crystal  space group  theory  volume per atom [Å³ per atom]
Nb2NiCu  P4/mmm  r2SCAN meta-GGA  14.4
TiTaP  Pnma  r2SCAN meta-GGA  15.4
CePuO4  R-3m  r2SCAN+U  13.3
ScRhPtGa  I-4m2  r2SCAN meta-GGA  15.4